r2SCAN on r2SCAN+rVV10 geometries run on clean (111)-oriented Cu₂O surface, surface O atom (bonded to 2 Cu, and to Si of the adsorbate; level with the adsorbate-free surface's top heavy atom) beside reacted SiH2(NEt2)2 (split into C8H21N2Si (on Cu and O) and H (on Cu)), surface concentration Γ = 0.81 nm⁻² (remark: another termination may be more stable; the surface is metastable, as it has a lower form; includes a rearrangement of the slab; other products may be lower) finished: Bader charge of O (ground state) = -1.43 e, Bader charge of O (with the core hole, counting its charge) = -0.88 e
PBEsol ΔSCF on r2SCAN+rVV10 geometries run on hydroxylated (001) face of monoclinic-phase HfO₂ bearing 7.6 bridging OH groups per square nanometer, C atom (bonded to H and 2 C; one of 5 alike) of intact adsorbed aniline, surface concentration Γ = 0.95 nm⁻² (remark: its lab check passed, but had no case like this) finished: core-level C 1s binding energy (from the vacuum level of the adsorbate-free surface, calibrated to one measured line) = 289.88 eV
r2SCAN+rVV10 run on otherwise clean (110)-oriented InAs surface, reaction C2H5* → H* + C2H4(g) (β-hydride elimination; the group's β H atom goes to a surface As atom that is three or more bonds from its site) at two bonded surface atoms (In-C2H5 and bare As), in-plane supercell area 1.57 nm² (remark: the initial surface has a lower form) finished: zero-point correction to the reaction energy (to the separated products) = -0.15 eV
ωB97M-V/C-PCM//B3LYP-D4 run on the aqueous oxidation of the Si-Ge bond of Si(OH)2F-GeH3 (a cluster model of SiGe) by HO2⁻, 3 further explicit waters, etchant at 1 mol/L, multistep oxidation (remark: this method missed its lab check; the vibrations don't confirm a saddle) finished: Gibbs energy of the first transition state relative to the separated reactants (Si-O forms, 25 °C) = 3.2 kJ/mol
r2SCAN + transition-state theory run on H interstitial in amorphous In-Ga-Mg-O (In:Ga:Mg = 1:1:1), structure 6, 154 atoms per cell (remark: a learned potential made the glass; the activation energy is too high, to judge by measurements on In-Ga-Zn oxides) finished: activation energy of the defect's diffusivity (charge +1, 100 to 400 °C) = 1.26 eV, log10 of the diffusivity's Arrhenius prefactor in cm²/s (charge +1, 100 to 400 °C) = -1.2
r2SCAN+rVV10 run on Si₂N₂O glass, reaction Si-N + CH3OH → Si-OCH3 + H-N of one molecule with one Si-N bond, at one 1.72 Å bond picked for a low transition state, with the attacked Si bonded to 1 O and 3 N, and the leaving N to 3 Si at angles of 87° and 122° to the bond, with the molecule beside it, before it reacts (remark: a learned potential made the glass) finished: Bader charge of the attacked Si = 3.14 e, Bader charge of the leaving N = -2.28 e, Bader charge of the molecule's O = -1.27 e, Bader charge of the transferred H = 0.66 e
PBE0-D3(BJ)/SMD//B3LYP-D4 run on reaction of H₃PO₄ with Si(OSiH₃)(OH)₂–OSiH₃ (model compound for SiO₂) that cleaves the Si–O linkage in aqueous solution, 1 supplementary explicit water, [etchant] 1 mol/L, associative route offered as an alternative to the lowest one found (remark: this method missed its lab check; a structure keeps a stray imaginary mode) finished: Gibbs energy barrier at 25 °C (largest rise from the reactants or any minimum reached first) = 81.0 kJ/mol
ωB97X-D3(BJ) run on the transition state of the gas-phase abstraction CoH(PF3)4 + H → Co(PF3)4 + H2, doublet path finished: Co-H distance (breaking bond) = 1.49 Å, Co-H Mayer bond order (breaking bond) = 0.65, H-H distance (forming bond) = 1.45 Å, H-H Mayer bond order (forming bond) = 0.19
hybrid DFT (HSE06) run on BN (F-43m), C on B's site next to S on N's site, charge +1, spin 1/2, about C3v symmetry, nucleus: B with 3 N at 1.53 to 1.54 Å and 1 S at 1.77 Å, 3.08 Å from the atom with the most spin, mean of 3 alike (remark: in a test radical the isotropic part was over 25% off the all-electron value) finished: principal ¹¹B hyperfine value (smallest in size) = -5.82 MHz, principal ¹¹B hyperfine value (middle in size) = -6.74 MHz, principal ¹¹B hyperfine value (largest in size) = -7.68 MHz, core-polarization part of the isotropic ¹¹B hyperfine coupling = 0.67 MHz
r2SCAN+rVV10 run on GaF₃(011̄2) with one added GaF₃ unit, added Ga atom (originally bonded to 6 F) carrying 2 I (the surface has 2 F fewer), 2.01 nm² slab cell finished: Bader charge of the Ga atom = 1.60 e, total Bader charge of the ligands = -0.54 e, outward displacement of the Ga atom = 0.39 Å, length of the Ga atom's shortest bond to the surface = 1.89 Å, number of the Ga atom's remaining bonds to the surface = 3
HSE06 on r2SCAN geometries run on amorphous oxide of Ga and Zn in the atomic ratio 1:2, O atom (bonded to 1 Ga and 3 Zn; 2.56 Å from the defect) at an O vacancy holding two H (charge +2; as one H on metal and a hydroxyl; the missing O was bonded to 1 Ga and 3 Zn; nearest metals Ga at 1.7 Å, Zn at 2.3 Å, Zn at 2.8 Å, Zn at 3.0 Å and Zn at 3.4 Å) (remark: such values missed their lab check; a learned potential made the glass) finished: quadrupole coupling C_Q of ¹⁷O = -2.71 MHz
r2SCAN on HSE06 geometries run on alpha-Al2O3 (R-3c), C on O's site next to Y on Al's site, charge 0, spin 1, about C1 symmetry, nucleus: O with 4 Al at 1.85 to 1.99 Å, 2.63 Å from the atom with the most spin finished: quadrupole coupling eQVzz/h of ¹⁷O = 2.38 MHz, net spin on the atom (in its Voronoi cell) = 0.052 electrons
DFT (r2SCAN) run on α-quartz SiO₂(0001) with 9.7 geminal silanol groups/nm², dosed with 2.8 HCl/nm², one impact of a neutral 25 eV Ar atom, incident along the normal, on a line that passes 1.88 Å from Cl 2.1 Å above the top and 0.48 Å from H 0.6 Å above the top, slab at 0 K (remark: not checked against measurements; one trajectory, not a mean; too near zero to tell its sign) finished: lasting energy change (of the relaxed slab and whatever left it, at rest, over the untouched slab and the free projectile) = 0.56 eV
rev-vdW-DF2 on r2SCAN+rVV10 geometries run on one H atom on free-standing graphene with a divacancy whose 4 rim atoms are replaced by O, where it lands finished: net spin moment = 0.00 μB
B3LYP-D4/C-PCM run on aqueous cleavage of the Zn-O bond of Zn(OH)(H2O)2-OZn(OH)(H2O)2 (a cluster model of an oxide of In, Ga, Zn or Sn, such as IGZO or ITO) by acid hydrolysis with H3O⁺, with 3 extra water molecules treated explicitly, 1 mol L⁻¹ etchant, via hydrolysis (remark: this method missed its lab check; the metal has fewer neighbors than in many solids, so may react far more easily than its film; the metal may hold too few waters; ωB97M-V's barriers on metals are below measured ones; forms with a further bridge, which can be much lower, were left out) finished: Gibbs energy rise at 25 °C (between the two points that set ωB97M-V's barrier) = 38.4 kJ/mol
r2SCAN+rVV10 run on otherwise H-covered GaN(000-1), reaction C2H5* + H* → C2H6(g) (recombinative desorption) at two neighbouring top atoms (N-C2H5 and N-H), H on three top atoms in four, 1.05 nm² cell (remark: this method missed its lab check on barriers; a spin crossing wasn't calculated; its electronic state is in doubt) finished: activation barrier = 3.81 eV, reverse barrier (from the adsorbed products) = 0.26 eV